First-principles data

Formula & Symmetry & Case & Method & Remark & Result \\
\hline
IrLiO6Tl2 & P2_1/c, no. 14 & - & DFT (r2SCAN) & - & largest atomic magnetic moment 0.84 μB; μ_0M_s 0.20 T; spin polarization ratio at the Fermi energy (absolute value) 80 %; energy advantage of parallel spin alignment over the best alternative arrangement 28 meV per magnetic atom \\
cobalt monogermanide (CoGe) & Pnma, no. 62 & spin-paired calculation & DFT (r2SCAN) & - & cell volume per atom 12.8 Å3/atom \\
SrCaAgInAs2H2 & Pmna & - & hybrid DFT (HSE06) & - & HSE06 frequency of the most intense IR mode 822 1/cm; maximum IR mode intensity calculated with HSE06 5651 km/mol per formula unit; ΣI_IR/V (all modes, HSE06) 89.13 km/mol per Å³; HSE06 IR intensity ratio I_max/ΣI 41 %; frequency of the highest optical mode at Γ calculated with the HSE06 hybrid functional, neglecting LO–TO splitting 948 1/cm \\
CsCl3 & Pnma & - & HSE06+D3 & - & formation energy per atom -1.26 eV per atom \\
Cu2SSe & P4/nmm, no. 129 & - & r2SCAN, from the optical spectrum & - & intraband plasma frequency 4.19 eV \\
Al3FGe3O12Tl4(221) & P-43n, no. 218 & - & DFT (r2SCAN) & perhaps lowered by a distortion & γ_surf 0.98 J/m² \\
La2Mo2NbO12Tl & P-1, no. 2 & - & DFT (r2SCAN) & - & bulk modulus K 52 GPa \\
GaIn4N5 & Cmc2_1, no. 36 & gap: G0W0, wavelength: 193, period: 100, width: 30, height: 150 & r2SCAN with the gap of G0W0 from r2SCAN, with independent particles & - & refractive index n of the film at 193 nm 2.17; 193 nm k value of the film 1.23 \\
B2CrO6V & R-3, no. 148 & - & r2SCAN+U & - & bulk modulus K 210 GPa \\
tantalum oxyphosphate (TaO(PO4)) & Cc, no. 9 & - & DFT (r2SCAN) & - & maximum electromechanical coupling coefficient k_t² 32.0 %; piezoelectric charge coefficient d_33 along the direction of its maximum 56.6 pC/N; highest longitudinal piezoelectric stress constant 11.62 C/m²; largest thin-film transverse piezoelectric coefficient e31,f 6.27 C/m²; maximum longitudinal piezoelectric voltage coefficient 32.7 mV m/N; highest thin-film figure of merit for energy harvesting (e31,f²/ε) 30.0 GPa \\
AgF5Mg & Imma, no. 74 & - & HSE06 with independent particles & - & Abbe number from the HSE06 band structure 13.4; electronic dielectric constant ε_∞ (HSE06, IPA) 2.46 \\
CsI5Sr2 & Cmcm, no. 63 & - & HSEsol & - & cell volume per atom 47.0 Å3/atom \\